DFT results

dried a-SiO2 with strained, exposed Si atoms and 1.4 free OH groups per nm², C atom (in C2H5; bonded to 2 H and C, and to Si of the surface) of reacted AlEt3 (split into C4H10Al (on O) and C2H5 (on Si)), adsorption density 0.69 nm⁻² / r2SCAN on r2SCAN+rVV10 geometries (remark: one small patch, and a learned potential made the glass; the surface is metastable, as it has a lower form; other products may be lower) / Bader charge of C (ground state) -0.69 e / Bader charge of C (with the core hole, counting its charge) -1.38 e / adsorbate's gain of Bader electrons with the core hole (which overstates the charge transfer) 0.21
4H-silicon carbide, P(Si)–O(i) center, 4H polytype, charge -1, on the Si site with 4 C at 1.88 to 1.89 Å, atom: C with 3 Si at 1.86 to 1.98 Å, 1 P at 1.88 Å and 1 O at 2.28 Å, 1.9 Å from the defect / r²SCAN / Bader charge of C (ground state) -2.36 e / change in the Bader charge of C (from the perfect crystal) 0.37 e
bare Mo(110), C atom (in C4H10Ga; bonded to 2 H, C and Ga) of reacted GaEt3 (split into C4H10Ga (on Mo) and C2H5 (on Mo)), coverage 0.89 per nm² / r2SCAN on r2SCAN+rVV10 geometries (remark: other products may be lower) / Bader charge of C (ground state) -0.30 e / Bader charge of C (with the core hole, counting its charge) -1.13 e / adsorbate's gain of Bader electrons with the core hole (which overstates the charge transfer) 0.73
amorphous Al2O3 with 7.2 OH per nm², C atom (bonded to H and 2 C; C-C 1.38 to 1.43 Å; one of 4 alike) of intact adsorbed MgCp2, coverage 0.90 per nm² / r2SCAN on r2SCAN+rVV10 geometries (remark: one small patch, and a learned potential made the glass; the surface is metastable, as it has a lower form; partly dissociated, with a bond stretched by over 18%; a bond of the surface opens) / Bader charge of C (ground state) -0.11 e / Bader charge of C (with the core hole, counting its charge) -1.25 e / adsorbate's gain of Bader electrons with the core hole (which overstates the charge transfer) 0.13 / range of the initial-state C 1s shifts over the like atoms (highest less lowest) 0.20 eV
Ru(0001) with one fcc-bound H atom per top-layer Ru atom, C atom (in C10H31N5Ta, which has no bond to the surface; bonded to 3 H and N; one of 10 alike) of reacted Ta(NMe2)5 (turned into C10H31N5Ta (with H from the slab, with no bond to the surface)), adsorption density 0.99 nm⁻² / r2SCAN on r2SCAN+rVV10 geometries (remark: other products may be lower; the hole is probably overscreened in this small cell; a charge-transfer final state, so the main line may lie higher) / Bader charge of C (with the core hole, counting its charge) -0.78 e / adsorbate's gain of Bader electrons with the core hole (which overstates the charge transfer) 0.66
hydroxylated m-ZrO2(-111) slab with 4.5 bridge-bonded OH per nm² of surface, C atom (in C7H11HfN; bonded to H, 2 C and Hf; one of 5 alike) of the adsorbed product of the step O-H* + O-Hf(C5H5)(NMe2)2* → (O)2Hf(C5H5)(NMe2)* + HNMe2 (earlier: HfCp(NMe2)3 binds at O-H and loses NMe2 as HNMe2), adsorption density 0.75 nm⁻² / r2SCAN on r2SCAN+rVV10 geometries (remark: the product may have lower forms) / Bader charge of C (ground state) -0.20 e / Bader charge of C (with the core hole, counting its charge) -1.29 e / adsorbate's gain of Bader electrons with the core hole (which overstates the charge transfer) 0.18 / range of the initial-state C 1s shifts over the like atoms (highest less lowest) 0.09 eV
hydroxylated m-HfO2(-111) with terminal and bridging OH coverages of 2.3 and 2.3 nm⁻², C atom (bonded to 3 H and C) of intact adsorbed MeCHO, adsorption density 0.76 nm⁻² / r2SCAN on r2SCAN+rVV10 geometries (remark: a bond of the surface opens) / Bader charge of C (ground state) -0.01 e / Bader charge of C (with the core hole, counting its charge) -1.13 e / adsorbate's gain of Bader electrons with the core hole (which overstates the charge transfer) 0.21
Ir(111), with a quarter layer of O in fcc hollows (2×2), C atom (bonded to 3 H and N; C-N 1.46 Å; one of 2 alike) of intact adsorbed SiMe2(NMe2)2, coverage 0.98 per nm² / r2SCAN on r2SCAN+rVV10 geometries / Bader charge of C (ground state) 0.30 e / Bader charge of C (with the core hole, counting its charge) -0.74 e / adsorbate's gain of Bader electrons with the core hole (which overstates the charge transfer) 0.46